Computed values

NaCuO2 [C2/m] (ion: Na, by: vacancy, directions: 1) was studied in PBEsol (on a learned potential's structures, which DFT didn't relax again where its forces were small, with any size correction from that potential's own relaxations), where its migration barrier for vacancy-mediated Na diffusion equals 0.04 eV.
Within r²SCAN+rVV10 (on a learned potential's structures, which DFT didn't relax again where its forces were small, with any size correction from that potential's own relaxations), Na$_{2}$CaCl$_{4}$ [No. 55] (ion: Na, by: vacancy, directions: 1) is found to have a migration barrier for vacancy-mediated Na diffusion of 0.19 eV.